DFT results

Calculations on Rb substituting for Cs in CsCeCdSe3 (Cmcm) (1 in 6) with PBEsol yield a cell parameter a of 4.355 Å, a b-axis length of 15.70 Å, a lattice parameter c of 11.26 Å, an average bond length at the dopant site (13 nearest neighbors) of 3.934 Å and an atomic volume change ΔΩ/Ω$_0$ of -0.624 %.
Calculations on a neutral vacant Se site (VSe) (site 3 of 3) in Ge$_2$SSe (P3m1) (supercell size: 48 atoms, reference: pure elements) with MACE-MPA-0 (machine-learned potential) yield an E$_f$ of 1.39 eV.